Computed values

the O site occupied by N in a stack of amorphous Al2O3 between two W(110) contacts with an extra 6.2 O per nm² (1.2 Å from the electrode's outer plane at interface 1, at a site bonded to 1 Al + 3 W, 8.8×10¹³ per cm²) was studied in PBEsol (remark: one site in one model), where its number of electrons the electrode gains from the defect, from Bader analysis equals -0.26 and its Bader charge on N equals -1.67 e.